Q: What does r²SCAN's bands fitted to HSE06's (with spin-orbit coupling) give for WZ InP?
A: The bandgap of the input band structure (HSE06 with SOC) is 1.46 eV.

Task: estimate the r²SCAN's bands fitted to HSE06's (with spin-orbit coupling) result for La₃InTe₆ (Cmc2₁, #36).
Answer: bandgap of the input band structure (HSE06 with SOC) 1.35 eV

Task: estimate the r²SCAN's bands fitted to HSE06's (with spin-orbit coupling) result for AgMgInSe3 (Cm).
Answer: bandgap of the input band structure (HSE06 with SOC) 1.21 eV

Q: What does r²SCAN's bands fitted to HSE06's (with spin-orbit coupling) give for Bi2MgTe4 (R-3m)?
A: The bandgap of the input band structure (HSE06 with SOC) is 0.23 eV.

Task: estimate the r²SCAN's bands fitted to HSE06's (with spin-orbit coupling) result for ordered Mg₀.₄Hg₀.₂Zn₀.₄Se (C2, #5) (temperature: 900, bands: hse06, carriers: electrons, doping: 19).
Answer: bandgap of the input band structure (HSE06 with SOC) 2.17 eV

Q: What does r²SCAN's bands fitted to HSE06's (with spin-orbit coupling) give for Al₂TeS₂ (I4₁md, #109)?
A: The bandgap of the input band structure (HSE06 with SOC) is 3.44 eV.

Task: estimate the r²SCAN's bands fitted to HSE06's (with spin-orbit coupling) result for CuGa₃P₂Se₂ (Fmm2, #42) (temperature: 600, bands: hse06, carriers: holes, doping: 19).
Answer: bandgap of the input band structure (HSE06 with SOC) 1.25 eV

Q: What does r²SCAN's bands fitted to HSE06's (with spin-orbit coupling) give for In₂Te₂Se (Cc, #9)?
A: The bandgap of the input band structure (HSE06 with SOC) is 1.49 eV.

Task: estimate the r²SCAN's bands fitted to HSE06's (with spin-orbit coupling) result for stannite Cu2ZnSiTe4 (I-42m).
Answer: bandgap of the input band structure (HSE06 with SOC) 0.92 eV

Q: What does r²SCAN's bands fitted to HSE06's (with spin-orbit coupling) give for Cd₄GeSe₆ (Cc, #9)?
A: The bandgap of the input band structure (HSE06 with SOC) is 1.57 eV.

Task: estimate the r²SCAN's bands fitted to HSE06's (with spin-orbit coupling) result for ordered MgGe₀.₅Si₀.₅N₂ (Pc, #7) (temperature: 600, bands: hse06, carriers: electrons, doping: 19).
Answer: bandgap of the input band structure (HSE06 with SOC) 4.88 eV

Q: What does r²SCAN's bands fitted to HSE06's (with spin-orbit coupling) give for gamma-Ca₂SiO₄ (Pnma, #62)?
A: The bandgap of the input band structure (HSE06 with SOC) is 5.93 eV.

Task: estimate the r²SCAN's bands fitted to HSE06's (with spin-orbit coupling) result for rock-salt MgS (Fm-3m) (temperature: 300, bands: hse06, carriers: holes, doping: 19).
Answer: bandgap of the input band structure (HSE06 with SOC) 3.80 eV

Q: What does r²SCAN's bands fitted to HSE06's (with spin-orbit coupling) give for BaCu₂GeS₄ (P3₁21, #152)?
A: The bandgap of the input band structure (HSE06 with SOC) is 2.36 eV.

Task: estimate the r²SCAN's bands fitted to HSE06's (with spin-orbit coupling) result for Ag₂MgGeTe₄ (I4̄2m, #121).
Answer: bandgap of the input band structure (HSE06 with SOC) 0.57 eV

Task: estimate the r²SCAN's bands fitted to HSE06's (with spin-orbit coupling) result for Al₂CS (I4̄2d, #122).
Answer: bandgap of the input band structure (HSE06 with SOC) 2.50 eV

Q: What does r²SCAN's bands fitted to HSE06's (with spin-orbit coupling) give for stannite CuZn2GaSe4 (I-42m)?
A: The bandgap of the input band structure (HSE06 with SOC) is 1.78 eV.

Task: estimate the r²SCAN's bands fitted to HSE06's (with spin-orbit coupling) result for AgGaGe₂Se₆ (Cc, #9).
Answer: bandgap of the input band structure (HSE06 with SOC) 2.16 eV

Task: estimate the r²SCAN's bands fitted to HSE06's (with spin-orbit coupling) result for Li₂Sn₂Se₃ (R3̄m, #166) (temperature: 600, bands: hse06, carriers: electrons, doping: 19).
Answer: bandgap of the input band structure (HSE06 with SOC) 0.68 eV

Q: What does r²SCAN's bands fitted to HSE06's (with spin-orbit coupling) give for ordered Mg₀.₁₂₅Cd₀.₈₇₅O (P3m1, #156)?
A: The bandgap of the input band structure (HSE06 with SOC) is 1.45 eV.

Q: What does r²SCAN's bands fitted to HSE06's (with spin-orbit coupling) give for Bi₂Ga₄O₉ (P2₁2₁2, #18) (temperature: 900, bands: hse06, carriers: electrons, doping: 19)?
A: The bandgap of the input band structure (HSE06 with SOC) is 4.03 eV.

Q: What does r²SCAN's bands fitted to HSE06's (with spin-orbit coupling) give for NaCd₄P₃ (R3̄m, #166)?
A: The bandgap of the input band structure (HSE06 with SOC) is 0.65 eV.

Q: What does r²SCAN's bands fitted to HSE06's (with spin-orbit coupling) give for Zn₃Al₂Se₆ (R3, #146)?
A: The bandgap of the input band structure (HSE06 with SOC) is 2.71 eV.

Q: What does r²SCAN's bands fitted to HSE06's (with spin-orbit coupling) give for Na3InO3 (P-1)?
A: The bandgap of the input band structure (HSE06 with SOC) is 3.05 eV.